## CaSnSr(001) slab [No. 62]
r2SCAN meta-GGA results
E_surf: 0.67 J m-2